First-principles data

At the PBE0@PBE level, Si3CO8 (P1) shows a theoretical minimum direct energy gap of 8.617 eV.
According to PET-OMat-S (machine-learned potential), SnSiC2 (P-4m2) ((100) in-plane biaxial strain of +0.5%) has a strain energy Es of 0.794 meV/atom and an average in-plane stress (tensile positive) of 1.927 GPa.
According to DFT-PBE, MgMnCo2Ag2 (P21/m) has a net magnetic moment μ of 0.9 μ_B/atom.
According to PET-OMat-S+D3(BJ) (machine-learned potential), CdZnP2S6 (C2) ((001) in-plane biaxial strain of +2%) has an atomic volume of 21 Å3/atom.
According to PBEsol+SOC, GaAl3P2As2 (Pm) has an effective mass of electrons of 0.22 m_0.
At the DFT-PBEsol level, ZnSiO3 (Imm2) ((100) in-plane biaxial strain of -2.4%) shows a first-shell O bond distance (max.) of 2.011 angstrom and a lattice strain Δd/d0 of the (100) planes of 1.355 %.
At the DFT-PBE level, AuNiSe2 (Amm2) (P = 6 GPa) (remark: doubtful: it relaxed to a cell whose proportions differ from the given one's by over 8%) shows a N(E) within ~0.4 eV of EF of 0.717 states/eV per atom.
At the DFT-PBE level, a two-dimensional crystal of HfSTe (biaxial strain ε∥ = +2.25%) (remark: doubtful) shows a conduction band minimum below the vacuum level of 5.2 eV.
According to DFT-PBEsol, Au5Ag6In3 (P3m1) has a N(E) within ~0.4 eV of EF of 0.269 states/eV per atom.
At the GFN1-xTB (tight binding) level, SnGe3 (P-3m1) (ε_biax = +4.5% in the (0001) plane, all other strains zero) (remark: without LO-TO splitting) shows a highest phonon wavenumber at q = 0 (without LO–TO splitting) of 220 cm⁻¹.
According to DFT (LDA), 1T-TiTe2 has a N(E) within ~0.2 eV of EF of 0.469 states/eV per atom and a mean carrier speed at the Fermi energy of 4.695 10⁵ m/s.
According to DFT-PBEsol, Au2InSb (P4/mmm) (remark: doubtful) has a N(E) within ~0.2 eV of EF of 0.375 states/eV per atom.
At the r2SCAN+D3(BJ) level, AlB7N8 (P-6m2) shows a unit-cell edge length a of 2.602 angstrom, a c-axis length of 26.82 angstrom, a ρ_calc of 2.267 g/cm^3 and a nearest-neighbor distance averaged over all atoms of 1.502 angstrom.
According to DFT-PBEsol, Ti4C3N (Pm-3m) (-0.8% biaxial strain in the (001) plane) has a theoretical bandgap energy of 0.0 eV.
According to LAK, Sn2SiGeO8 (Pmmn) (remark: doubtful: it includes the strain energy of another functional's geometry) has a heat of formation of -2.1 eV atom⁻¹.
At the PBE+U level, Sr4Ti2CrO10 (I4/mmm) shows a heat of formation of -3.2 eV atom⁻¹.